Crystal	Symmetry	Case	Functional	Remark	Mean transverse strain [%]
Gd2O2Se	P-3m1, trigonal	-1.2% uniaxial strain along [0001]	PBE	-	0.337
AuCuSn2	P-3m1, trigonal	+0.75% uniaxial strain along [1-100]	PBE	-	-0.310
Al4P3Sb	R3m, rhombohedral	-2% uniaxial strain along [0001]	PBE	-	0.425
SnSi7C8	P3m1, trigonal	-2% uniaxial strain along [0001]	PBEsol	-	0.240
SrPbZrTiO6	P4mm, tetragonal	-1.5% uniaxial strain along [001]	PBEsol	-	0.432
HfZr4N5	I4/m	-1% uniaxial strain along [001]	PBEsol	-	0.146
AlGaO3	R3c, rhombohedral	-0.5% uniaxial strain along [0001]	PBEsol	doubtful	0.105
rutile GeO2	P42/mnm	-3.6% uniaxial strain along [001]	PBEsol	-	1.341